DFT results

crystal	symmetry	case	theory	remark	fault energy per unit area [mJ/m²]
indium monophosphide	F-43m	hexagonal stacking band of 4 layers on (111), both interfaces combined	PBEsol on r2SCAN geometries	not checked against measurements	41.1